Simulation summary

monoclinic RuNbInS5 [#6]
functional: r2SCAN+rVV10
formation energy per atom: -0.87 eV/atom